Calculated properties

compound & system & functional & remark & result \\
\hline
reaction Co(tmeda)(C2H4)Cl* → Co(tmeda)Cl* + C2H4* on Al/Co-terminated CoAl(110) & tmeda: tetramethylethylenediamine & rev-vdW-DF2 & - & Co-C distance in the transition state (breaking bond) 2.75 Å; magnitude of the transition state's imaginary frequency (rigid slab) 84 cm-1; net Bader charge on the adsorbate in the transition state -1.05 e; zero-point correction to the forward barrier -0.02 eV \\
reaction Co(cyclo[C(CHCH3)CHCHCHCH])(EtCp)* → Co(EtCp)* + cyclo[C(CHCH3)CHCHCHCH]* on Si-terminated CoSi2(111) & - & rev-vdW-DF2 & the saddle is mainly another motion than the bond's breaking & Co-C distance in the transition state (breaking bond) 2.02 Å; magnitude of the transition state's imaginary frequency (rigid slab) 53 cm-1; net Bader charge on the adsorbate in the transition state -0.66 e; zero-point correction to the forward barrier -0.14 eV \\
elementary step Co(CO)(NO)* → Co(NO)* + CO* on the Co/Si termination of CoSi(100) in the presence of 15.4 preadsorbed Si atoms/nm² & surface cell area 1.17 nm² & rev-vdW-DF2 & - & Co-C distance in the transition state (breaking bond) 2.52 Å; magnitude of the transition state's imaginary frequency (rigid slab) 167 cm-1; net Bader charge on the adsorbate in the transition state -0.51 e; zero-point correction to the forward barrier -0.05 eV \\
reaction Co(Cp)* + O* → Co* + cyclo[CH(O)CHCHCHCH]* on Co(0001) & - & rev-vdW-DF2 & the saddle is only one stage's, and another may be higher; a lower path, on which other bonds change too, may exist; DFT didn't follow the whole path & Co-C distance in the transition state (breaking bond) 2.07 Å; C-O distance in the transition state (forming bond) 1.83 Å; magnitude of the transition state's imaginary frequency (rigid slab) 411 cm-1; net Bader charge on the adsorbate in the transition state -1.18 e; zero-point correction to the forward barrier -0.14 eV \\